Ti2MnC2H [P4/nmm], (112) surface by r2SCAN -> surface energy σ 1.7 J/m^2
Si3B22C4 [P1], (01-1) surface by r2SCAN -> surface energy σ 2.5 J/m^2
tetragonal AlCdCuBaSe₄ [I-4], (100)-oriented surface by r2SCAN+rVV10 -> surface energy σ 0.5 J/m^2
tetragonal dicalcium silicide (Ca₂Si) [P4/nmm], (100)-oriented surface by r2SCAN -> surface energy σ 0.6 J/m^2
hexagonal Fe₇B₃ [P6₃mc], (21-30)-oriented surface by PBEsol -> surface energy σ 3.1 J/m^2
cubic BiCdLi [F-43m], (100)-oriented surface by r2SCAN+D4 (remark: perhaps lowered by a distortion) -> surface energy σ 0.5 J/m^2
tetragonal AlCoMn [P4₂/mnm], (310)-oriented surface by r2SCAN -> surface energy σ 2.2 J/m^2
cubic Cr₄MnCu₃O₁₂ [Im-3], (110)-oriented surface by r2SCAN -> surface energy σ 1.3 J/m^2
YMnAl4 [F-43m], (100) surface by r2SCAN -> surface energy σ 1.1 J/m^2
tetragonal ZnMgS₂ [I-42d], (110)-oriented surface by r2SCAN+rVV10 -> surface energy σ 0.7 J/m^2
cubic PaN₂ [Fm-3m], (210)-oriented surface by r2SCAN -> surface energy σ 0.1 J/m^2
cubic NaBaGeTaO₆ [F-43m], (211)-oriented surface by r2SCAN (remark: may be polar) -> surface energy σ 1.7 J/m^2
triclinic Fe₄Si₅O₄₄P₁₁ [P1], (-111)-oriented surface by r2SCAN+U (remark: perhaps lowered by a distortion) -> surface energy σ 1.1 J/m^2
monoclinic Fe₇As₁₇ [C2/m], (24-1)-oriented surface by r2SCAN -> surface energy σ 0.8 J/m^2
orthorhombic B₅O₃N₃ [Ama2], (111)-oriented surface by r2SCAN (remark: may be polar) -> surface energy σ 1.6 J/m^2
rhombohedral TlRb₃I₄ [R-3m], (12-38)-oriented surface by r2SCAN+rVV10 -> surface energy σ 0.2 J/m^2
ZrTiCr2Ge2 [P21/m], (101) surface by r2SCAN -> surface energy σ 1.9 J/m^2
Zr2P4O11F6 [C2/m], (001) surface by r2SCAN+rVV10 -> surface energy σ 0.2 J/m^2
rhombohedral Tb₂SI₂ [R-3m], (0001)-oriented surface by r2SCAN+rVV10 -> surface energy σ 0.1 J/m^2
tetragonal Rb₃LiO₈ [I4/mmm], (112)-oriented surface by r2SCAN -> surface energy σ 0.2 J/m^2
orthorhombic Fe₂GeO₅ [Ima2], (301)-oriented surface by r2SCAN (remark: may be polar) -> surface energy σ 0.9 J/m^2
tetragonal CuAg₃TeS [I4₁md], (101)-oriented surface by r2SCAN+rVV10 (remark: perhaps lowered by a distortion) -> surface energy σ 0.4 J/m^2
trigonal Al₂Ga₄Au₃ [P-3m1], (10-11)-oriented surface by r2SCAN -> surface energy σ 0.9 J/m^2
tetragonal Co₄CaN₄ [I4/m], (130)-oriented surface by r2SCAN -> surface energy σ 0.7 J/m^2
cubic Zr₄Sb₃ [I-43d], (211)-oriented surface by r2SCAN -> surface energy σ 1.3 J/m^2
tetragonal Cd₃MgS₄ [I-42m], (102)-oriented surface by r2SCAN -> surface energy σ 0.5 J/m^2
orthorhombic Sn₃InSb [Imma], (001)-oriented surface by r2SCAN+rVV10 -> surface energy σ 0.7 J/m^2
hexagonal Ni₄SeS₃ [P-6m2], (11-22)-oriented surface by r2SCAN -> surface energy σ 1.0 J/m^2
orthorhombic tantalum(V) nitride, (110)-oriented surface by r2SCAN -> surface energy σ 1.2 J/m^2
trigonal Rh₃Co₂ [P-3m1], (01-12)-oriented surface by r2SCAN -> surface energy σ 2.1 J/m^2
MnCo2Rh [F-43m], (111) surface by r2SCAN -> surface energy σ 1.9 J/m^2
double perovskite InCs₂SbCl₆, (100)-oriented surface by r2SCAN -> surface energy σ 0.1 J/m^2